Simulation summary

ZrO2:Ga (Pca2₁, 6.25% cation-site substitution, 1.56% of O sites vacant for charge balance), -1% biaxially strained (001) film, disorder represented by a single Zr30Ga2O63 SQS, concerted polarization flip via Pbcm as the oxygens pass between cations from one side of their plane to the other by HSE06 on r2SCAN+rVV10 geometries → computed band gap (at the transition state) 5.0 eV